{"compound": "substitutional F at the Sc site 0.2 Å below the Al/Sc-terminated Al3Sc(111) surface", "system": "F relaxes off the site", "method": "RPBE on rescaled rev-vdW-DF2 geometries", "remark": "the same calculation in rev-vdW-DF2 missed its lab check on pure metals", "E_f(F_Sc) vs. HF(g) − 0.5 H2(g) and solid Sc [eV]": 0.78, "energy of segregation from the corresponding site 4.9 Å deep to this site (negative if favorable) [eV]": -1.79}
{"compound": "beta-Ga2O3", "space_group": "C2/m, No. 12", "system": "P-on-Ga substitution, tetrahedral Ga site, charge +2, no free-carrier scattering, 1e20 defects/cm³, 300 K, relaxation-time approximation", "method": "HSE06 (partly with r2SCAN force constants) + T-matrix and Boltzmann transport", "remark": "the same calculation in r2SCAN missed its lab check on dopants that give free carriers; the defect's scattering is probably a little low", "upper cutoff frequency for 50% of the cumulative phonon thermal conductivity [THz]": 2.1, "Λ_ph at 50% cumulative κ_ph [nm]": 80}
{"compound": "amorphous mixed oxide of indium, gallium and zinc in the atomic proportions 3:1:2", "system": "Zn atom (bonded to 4 O at 1.90 to 1.99 Å), defect-free, quenched sample 6", "method": "DFT (r2SCAN)", "remark": "such values missed their lab check; a learned potential made the glass; the sign means little, as η is near 1", "QCC C_Q for Zn-67 [MHz]": -15.3, "quadrupolar asymmetry parameter η_Q": 1}
{"compound": "IrF6/HCOOH process for Ir, IrF6(g) + 3 HCOOH(g) → Ir(s) + 3 CO2(g) + 6 HF(g)", "method": "r2SCAN+rVV10//rev-vdW-DF2", "remark": "this method missed its lab check, putting depositions too far uphill", "electronic energy of reaction [eV]": -5.69, "Δ_rG at 200 °C, p_i = 1 bar for every gas [eV]": -9.04, "Δ_rG at 300 °C, p_i = 1 bar for every gas [eV]": -9.69, "Δ_rG at 400 °C, p_i = 1 bar for every gas [eV]": -10.35}
{"compound": "amorphous In-Ga-Zn oxide (In:Ga:Zn = 5:1:3)", "system": "In atom (bonded to 6 O at 2.09 to 2.30 Å), defect-free, quenched sample 3", "method": "DFT (r2SCAN)", "remark": "such values missed their lab check, which had only other elements; a learned potential made the glass", "¹¹⁵In C_Q [MHz]": -196, "quadrupolar asymmetry parameter η_Q": 0.63}
{"compound": "amorphous In-Ga mixed oxide with a molar In-to-Ga ratio of 3:1", "system": "108 O atoms, defect-free, quenched sample 3", "method": "LAK on r2SCAN geometries", "remark": "such values missed their lab check; a learned potential made the glass", "average magnitude of the ¹⁷O quadrupole coupling constant C_Q over all O atoms [MHz]": 3.27, "average absolute ¹⁷O NQCC (C_Q) across the 52 sites bonded to 3 metal cations [MHz]": 4.28, "average absolute ¹⁷O NQCC (C_Q) across the 56 sites bonded to 4 metal cations [MHz]": 2.33}
{"compound": "SiF2I* -> SiFI* + F* on PtSi(011) with Si termination, in the b < a < c setting", "method": "optB88-vdW//rev-vdW-DF2", "remark": "not checked against measurements", "surface reaction energy ΔE, each adsorbate in its own cell [eV]": -0.23}
{"compound": "SiCl2OCH3_ads → SiClOCH3_ads + Cl_ads on silicon-terminated NbSi2(10-12)", "method": "harmonic transition-state theory on RPBE//rev-vdW-DF2", "remark": "the surface itself rearranges", "lg(k_fwd/s⁻¹) at 200 °C": 3.9, "lg(k_fwd/s⁻¹) at 300 °C": 5.3, "lg(k_fwd/s⁻¹) at 400 °C": 6.2, "base-10 logarithm of the per-site reverse rate constant in s⁻¹ at 300 °C and unit coverages": 6.3}
{"compound": "polar orthorhombic (space group No. 29) HfO2 co-substituted with Gd (12.5% of cation sites) and Si (6.25% of cation sites) plus compensating O-site vacancies (3.12% of O sites)", "system": "stress-free, one quasi-random Hf26Gd4Si2O62 cell, single domain, axis 1 the long one and 3 along the polarization as counted from fluorite", "method": "DFT (r2SCAN)", "remark": "not checked against measurements; the polar phase is strongly distorted", "elastic constant C11 [GPa]": 216, "elastic constant C22 [GPa]": 340, "elastic constant C33 [GPa]": 319, "elastic constant C23 [GPa]": 103, "elastic constant C13 [GPa]": 74, "elastic constant C12 [GPa]": 88}
{"compound": "dissociation of adsorbed CH2OH into adsorbed CH2 and OH on Ni/Si-terminated NiSi(010) (lattice parameters b < a < c)", "method": "RPBE//rev-vdW-DF2", "activation energy from the adsorbed reactant [eV]": 0.44}
{"compound": "anatase (O2Ti)", "system": "Li-on-Ti substitution", "method": "DFT (r2SCAN)", "remark": "this charge state isn't settled", "net atomic charge of Li from Bader analysis, defect charge state +2 [e]": 0.90, "net atomic charge of Li from Bader analysis, defect charge state +1 [e]": 0.90, "net atomic charge of Li from Bader analysis, defect charge state 0 [e]": 0.89, "net atomic charge of Li from Bader analysis, defect charge state -3 [e]": 0.91}
{"compound": "the reaction SiCH3* + H* → CH4* + Si* on Ni-terminated δ-Ni2Si(100) (axes b < a < c)", "method": "harmonic transition-state theory on rev-vdW-DF2", "remark": "this method missed its lab check on barriers; the surface itself rearranges", "base-10 logarithm of the per-site reverse rate constant in s⁻¹ at 300 °C and unit coverages": -4.2}
{"compound": "the reaction star-C4* → CCC* + C* on Si-terminated C54-TiSi2(111)", "system": "star-C4: three bare carbon atoms around a fourth", "method": "rev-vdW-DF2", "remark": "not checked against measurements; the surface itself rearranges", "surface reaction energy ΔE, each adsorbate in its own cell [eV]": -0.11}
{"compound": "cyclo[CCH2CH2CHCHCH2CHCH]* + O* → cyclo[CCCH2CH2CHCHCH2CH]* + OH* on Rh(211)", "method": "rev-vdW-DF2", "remark": "this method missed its lab check", "barrier height from the separately adsorbed reactants [eV]": 1.19}
{"compound": "ionizing collision of an electron with a free WSCl2 molecule producing WCl2 + S⁺ + 2e", "method": "CCSD(T)//ωB97X-D3(BJ)", "remark": "not checked against measurements; a large triples correction; a ground state's spin is unsure", "thermodynamic threshold energy at 0 K [eV]": 15.81}
{"compound": "reaction Ru(CH2CHCHCH2)(PhEt)* → Ru(CH2CHCHCH2)* + PhEt* on Ru(0001) precovered with 3.8 NH per nm²", "system": "1.59 nm² cell, PhEt: ethylbenzene", "method": "rev-vdW-DF2", "remark": "this method missed its lab check on clean surfaces' barriers; the clean surface was searched harder than the layer; the top lies below the separated reactants or products", "transition-state energy relative to that on the clean surface, both referenced to the gas phase [eV]": 1.15}